r²SCAN gives Cr6 Fe7 (R-3m) (+2% (0001) biaxial strain) a N(E) within ~0.4 eV of EF of 1.015 states/eV per atom, a spin polarization ratio near the Fermi energy of 21.90 %, a highest spin moment of any atom of 3.452 μ_B, a strain energy per atom of 5.373 meV/atom and a ⟨σ∥⟩ (tension positive) of 3.663 GPa.